- tetragonal PbZr₀.₅Ti₀.₅O₃(001) thin film (space group P4mm) with palladium (001) top and bottom electrodes shorted together, 16 cation planes thick, ending in (Zr,Ti)O2 below and PbO above, ordered alloy, fcc Pd strained to fit the film, single domain: LDA on r2SCAN+rVV10 geometries (remark: not checked against measurements; an interface reacted) areal energy difference ΔE/A (polarised up minus polarised down) -0.81 J/m²
- RuAl(110)/Pca2_1-Hf₀.₅Zr₀.₅O₂(001)/RuAl(110) heterostructure under short-circuit boundary conditions, 8 cation planes thick, ordered alloy, CsCl-type RuAl strained to fit the film, abrupt single-domain model, polarization counted from cubic fluorite, with 1/2 O removed for each outermost cation at its top interface: PBEsol with a finer k-mesh on r2SCAN+rVV10 geometries (remark: not checked against measurements) areal energy difference ΔE/A (polarised up minus polarised down) 0.10 J/m²